Simulation summary

a-InGaZnO4 cooled at a rate of 3 × 10¹² K/s, O atom (bonded to 1 In, 1 Ga and 2 Zn; 3.20 Å from the defect) at interstitial H (charge -1; as a hydroxyl; nearest metals Zn at 2.3 Å, Zn at 2.6 Å, Zn at 2.6 Å, In at 2.7 Å and Zn at 2.9 Å)
functional: LAK on r2SCAN geometries
remark: such values missed their lab check; a learned potential made the glass; metals trap two of the electrons, and in HSE06 such forms are almost never as stable as charge +1; includes a lasting rearrangement of the glass
C_Q (e²qQ/h) of ¹⁷O: 3.00 MHz